With DFT-HSE06, we obtain for a (100) slab of tetragonal MgNiP in P4/nmm (9.4-Å-thick slab) a work function of 4.17 eV. Calculations on tetragonal Y₃Cu₂Al in P4/mmm with DFT-r2SCAN yield an enthalpy of formation of -0.32 eV atom⁻¹. Calculations on an arsenic substitutional on iridium (As_{Ir}) in CsCl-type IrAl (1 out of 16) with DFT-PBEsol yield a D(E) averaged from about 0.4 eV below to about 0.4 eV above EF of 0.307 states/eV per atom. With r2SCAN+rVV10, we obtain for a (110) slab of monoclinic Cr₃Pd₇ in C2/m (14.9-Å-thick slab) (remark: not the ground state) a net magnetic moment μ of 1.09 Bohr magnetons per atom. Calculations on a (112̄0) slab of rhombohedral Ir₂Co₅ in R3̄m (5.2-Å-thick slab) with MACE-MPA-0 (machine-learned potential) yield an E_surf of 2.42 J m-2. With GAM, we obtain for monoclinic ordered BeSiAs₀.₅P₁.₅ in C2 a cell volume per atom of 17.3 Å3/atom. With AM05, we obtain for a (112̄0) slab of rhombohedral Ti₂RhC in R3̄m (7.4-Å-thick slab) (remark: doubtful: it includes the strain energy of another functional's geometry) an E_surf of 2.67 J m-2. Calculations on a neutral missing sulfur atom (v_{S}) (site 2 of 4) in monoclinic ordered In₀.₁₂₅Ga₀.₈₇₅Se₀.₅S₀.₅ in Pm (32-atom supercell, elemental reference states) with HSE06+D3(BJ) (remark: doubtful: it includes the strain energy of another functional's geometry) yield an energy of formation of 3.78 eV. With DFT-PBEsol, we obtain for a (110) slab of tetragonal Ba₄CaAg in P4/mmm (11.6-Å-thick slab) an E_surf of 0.39 J m-2. With DFT (LDA), we obtain for a zinc substitutional on magnesium (Zn_{Mg}) in orthorhombic MgZr₂N₃ in Pnma (1 out of 8) (remark: doubtful: it includes the strain energy of another functional's geometry) a ΔE_sub of 2.21 eV. With DFT-HSE06, we obtain for tetragonal ordered Mg₀.₅Zn₀.₅S in P4̄m2 a calculated largest energy gap near the Fermi level of 3.817 eV and a calculated energy of the lowest unoccupied state relative to the highest occupied state of 3.817 eV. Calculations on orthorhombic Nb₂WRh₃Al₆ in Cmmm with MS-PBEl yield a D(E) averaged from about 0.4 eV below to about 0.4 eV above EF of 0.435 states/eV per atom and a NbRhAl₂–WRhAl₂ mixing energy (P4/mmm endmembers as reference) of -3.752 meV per atom. With PET-OMat-S (machine-learned potential), we obtain for a neutral silicon-on-tungsten antisite defect (Si_{W}) (15-fold site) in monoclinic W₉NiSi₆ in C2 (32-atom supercell, elemental reference states) an energy of formation of 0.99 eV. Calculations on a neutral cobalt-on-gallium antisite defect (Co_{Ga}) in trigonal Mn₂Co₃Ga in P3̄m1 (36-atom host supercell) with DFT-r2SCAN yield a D(E) averaged from about 0.4 eV below to about 0.4 eV above EF of 0.757 states/eV per atom, a spin polarisation near the Fermi level of 22.54 %, a cell spin magnetic moment of 55.53 μB and a max. atomic spin moment ms of 3.103 μB. Calculations on a vanadium substitutional on tantalum in monoclinic ZrTi₂TaN₄ in P2/m (1 out of 4) with r2SCAN+D3(BJ) (remark: doubtful) yield a cell spin magnetic moment of 1.614 μB. With DFT-r2SCAN, we obtain for a neutral missing barium atom (v_{Ba}) (12-fold site) in tetragonal Ba₂SrMg in P4mm (32-atom supercell, elemental reference states) an energy of formation of 0.83 eV.